Within HSE06-D3(BJ)//r2SCAN+rVV10, the reaction O-H* + RuO4 → O-RuO3(OH)* on methylated amorphous SiO2 (a model of SiOCH), with 2.8 Si-CH3 and 1.4 OH per nm² (1.45 nm² cell) (remark: r2SCAN+rVV10 missed its lab check on barriers; a lower, reacted state exists; one patch of a glass that a learned potential made; the slab may have a lower form) is found to have an activation energy from the adsorbed state of 1.54 eV.

Within HSE06-D3(BJ)//r2SCAN+rVV10 with a CCSD(T) cluster correction, the etch step (*Ge)(*Si)SiF2 + HF(g) → (*Ge)SiF3 + *SiH (HF breaking the Si-Si back bond; once the site has reacted with 1 F2; Ge in place of one of the site's Si neighbours) on Si(100)-(2×1), with one F on each dimer atom (1.18 nm² cell) (remark: r2SCAN+rVV10 missed its lab check on barriers) is found to have an activation barrier relative to the adsorbed reactants of 1.74 eV, a transition-state energy relative to the separated reactants of 1.48 eV, a reverse activation energy of 2.73 eV and an overall barrier height (largest energy of any state relative to any preceding state) of 1.74 eV.